DFT results

| crystal | method | remark | forward energy barrier measured from the nearest reactant-side minimum along the reaction path [eV] | ETS − E(local minimum just after the TS) [eV] |
|---|---|---|---|---|
| reaction CH3CHNCH3* → CH3CNCH3* + H* on η2-CuAl(001) | non-spin-polarized r2SCAN+rVV10//rev-vdW-DF2 in VASP | the same calculation in rev-vdW-DF2 missed its lab check; these minima needn't be the lowest | 0.242 | 0.383 |
| the reaction CFCCHC(CF2)O* → CF2CCHCCF* + O* on θ-CuAl2(101) | non-spin-polarized r2SCAN+rVV10//rev-vdW-DF2 in VASP | the same calculation in rev-vdW-DF2 missed its lab check; these minima needn't be the lowest | 0.759 | 2.130 |
| reaction AlH(EtCp)* → Al(EtCp)* + H* on NiAl(100) | non-spin-polarized r2SCAN+rVV10//rev-vdW-DF2 in VASP | the same calculation in rev-vdW-DF2 missed its lab check; these minima needn't be the lowest | 0.693 | 0.454 |
| the reaction CH3C(O)CHC(CH2)O* → CH2C(O)CHC(CH2)O* + H* on Rh(100) | non-spin-polarized r2SCAN+rVV10//rev-vdW-DF2 in VASP | the same calculation in rev-vdW-DF2 missed its lab check; these minima needn't be the lowest | 0.133 | 0.653 |